Simulation summary

monoclinic (P21/c) HfO2 with Al on 6.25% of the cation sites, Gd on 6.25% of the cation sites and compensating vacancies on 3.12% of the O sites, stress-free, one quasi-random Hf28Al2Gd2O62 cell
functional: r2SCAN+rVV10
monoclinic angle: 99.3 degrees
volume per cation site: 34.50 Å³

Hf$_{0.25}$Zr$_{0.75}$O$_{2}$:Sc (12.5 cat%) in the monoclinic P21/c phase with compensating V_O on 3.12% of sites, cell and ions relaxed to zero stress, single Zr$_{21}$Hf$_{7}$Sc$_{4}$O$_{62}$ SQS cell
functional: r2SCAN+rVV10
monoclinic angle: 99.3 degrees
volume per cation site: 34.80 Å³

monoclinic (P21/c) ZrO2 with Sc on 3.12% of the cation sites and H on 1.56% of the anion sites, stress-free, one quasi-random Zr31ScO63H cell
functional: r2SCAN+rVV10
monoclinic angle: 99.3 degrees
volume per cation site: 35.02 Å³

Hf$_{0.5}$Zr$_{0.5}$O$_{2}$ in the monoclinic P21/c phase, anion-codoped with N (3.12% of anion sites) and F (3.12% of anion sites), cell and ions relaxed to zero stress, single Hf$_{16}$Zr$_{16}$O$_{60}$N$_{2}$F$_{2}$ SQS cell
functional: r2SCAN+rVV10
monoclinic angle: 99.4 degrees
volume per cation site: 34.84 Å³